{"compound": "otherwise H-covered Ge(001) with a (2×1) reconstruction", "system": "reaction SnH3* + H* → SnH2* + H2(g) (elimination from an adsorbed fragment; the group's H leaves with the other site's H) at the two atoms of one dimer (Ge-SnH3 and Ge-H), 2.56 nm² cell", "method": "RPBE//r2SCAN+rVV10", "remark": "not checked against measurements; the path's product lies well above the lowest", "activation energy of the reverse reaction starting from the adsorbed products [eV]": 0.08}
{"compound": "oxygen vacancy (V_O) close to the interface between amorphous La₂O₃ and amorphous SiO₂", "system": "1.2 Å into the amorphous SiO2 from interface 1, total charge 0, reaction: Si-Si + H2O → Si-OH + H-Si", "method": "DFT-r2SCAN", "remark": "one path at one site in one model; a route with other bond changes is lower; not checked against measurements", "backward barrier [eV]": 3.12}
{"compound": "hydroxylated wurtzite ZnO (101̄0) with terminal OH, bridging OH and H₂O densities of 3.0, 3.0 and 3.0 nm⁻² respectively", "system": "reaction O-H* + SiH3(NiPr2) → O-SiH3* + HNiPr2 (first ligand exchange), 1.34 nm² cell", "method": "rev-vdW-DF2//r2SCAN+rVV10", "remark": "r2SCAN+rVV10 missed its lab check on barriers; a higher saddle may lie on the way; a lower path may exist; the saddle covers only a later part of the step; the saddle covers only part of the step; the saddle may be that of another motion", "barrier of the reverse reaction, largest rise from a local minimum to a saddle point [eV]": 0.50}
{"compound": "GaAs(110) terminated by one OH per top Ga and one H per top As", "system": "etch step *Ga + *OH + HCl(g) → *Ga-Cl + H2O(g) (HCl turning OH into H2O), 1.35 nm² cell", "method": "ωB97M-V//r2SCAN+rVV10", "remark": "not checked against measurements; a higher saddle may lie on the way; the saddle covers only a later part of the step; the saddle covers only part of the step; the surface is metastable, as it has a lower form", "Ea,rev (from the adsorbed products) [eV]": 0.53}
{"compound": "Ta(110) with 4.9×10¹⁴ Cl/cm² on its terrace", "system": "etch step *TaCl2 + *Cl → TaCl3(g) (the Ta is an adatom, and takes Cl from the terrace), 1.23 nm² cell", "method": "r2SCAN+rVV10", "remark": "not checked against measurements; a higher saddle may lie on the way; the product is barely a minimum", "Ea,rev (from the adsorbed products) [eV]": 0.03}
{"compound": "clean InP(110)", "system": "etch step *InCl2 + Cl2(g) → *InCl2-Cl + Cl (on 1 P), where Cl is shared with In (Cl2 splitting its Cl-Cl bond; once the site has reacted with 2 Cl2), 1.47 nm² cell", "method": "RPBE//r2SCAN+rVV10", "remark": "not checked against measurements; a barrierless path may exist; a higher saddle may lie on the way; a lower path may exist; the reference surface relaxed to a lower form; the saddle covers only a later part of the step; the saddle covers only part of the step", "barrier height for the reverse reaction [eV]": 0.21}
{"compound": "hydroxylated rutile SnO2(110), with 4.7 terminal OH and 4.7 bridging OH per nm²", "system": "reaction O-Sn(iPr)(NMe2)2* + H2O → O-Sn(iPr)(NMe2)(OH)* + HNMe2 (co-reactant's ligand exchange; following O-H* + Sn(iPr)(NMe2)3 → O-Sn(iPr)(NMe2)2* + HNMe2; the grafted Sn is bonded to one O of the surface), 1.29 nm² cell", "method": "HSE06-D3(BJ)//r2SCAN+rVV10", "remark": "r2SCAN+rVV10 missed its lab check on barriers; a lower path may exist; other bonds change too; sensitive to the slab's thickness", "activation energy of the reverse reaction starting from the adsorbed products [eV]": 0.70, "overall energy barrier including desorption (largest rise from any state to a later one) [eV]": 0.63}
{"compound": "Si dangling bond (Ge, O, Si back bonds) near the interface in HfO₂/SiO₂/Si₀.₅Ge₀.₅(001) strained to match Si", "system": "0.4 Å into the Si0.5Ge0.5 from interface 4, the lower (001) face of Si0.5Ge0.5 against SiO2, total charge 0, reaction: among the atoms of Si• + HF, a step that breaks Hf-F and forms Si-F", "method": "DFT-r2SCAN", "remark": "one path at one site in one model; a more direct path may be much lower; the products have a lower arrangement; not checked against measurements", "backward barrier [eV]": 0.80}